Computed values

compound, space group, method, volume [A^3/atom]
W3Ni2Al4, C222, GGA-PBEsol, 14.1